Calculated properties

r²SCAN+rVV10 run on Rb₂TbScTe₄ (P2/m) (remark: 4f levels left out) finished: energy above hull = 8 meV/atom, density = 5.21 g/cm³
r²SCAN run on Mn₃CoAl₄(100) surface (P4/mmm), terminated by half a plane of Al over Mn₃Co finished: tensile surface stress averaged over directions = 1.7 N/m
HSE06 run on Sr₂InIrO₆ double perovskite(011) surface, terminated by 2 In over O, from the bulk band edges finished: ionization energy = 5.40 eV
r²SCAN run on InP, migration of the C interstitial, zinc-blende, neutral charge state, unpaired electrons: 2 (remark: If the spin changes on the way, to 0 unpaired electrons, the barrier in r2SCAN could be as low as 1.05 eV; If the spin changes on the way, to 0 unpaired electrons, the barrier in HSE06 could be as low as 1.12 eV) finished: migration barrier (in all three dimensions) = 1.26 eV
r²SCAN with HSE06 band edges run on wurtz-stannite AgCd₂GaS₄, Sr substitutional on Ag (SrAg) (remark: further charges may be stable) finished: transition level above valence band (+1/0) = 2.19 eV, transition level below conduction band (+1/0) = 0.03 eV
r²SCAN+rVV10 run on Ca₂CoSi (Fmm2) finished: calculated band gap = 0.00 eV
r²SCAN run on Li₃AuS₂(010) surface (Ibam), terminated by Li over S finished: outer atoms move out from slab middle (Li) = -0.40 Å
r²SCAN run on ErZn₁₁Al (C2/m), neutral vacant Er site (VEr), in the erbium-rich limit finished: unrelaxed formation energy = 3.63 eV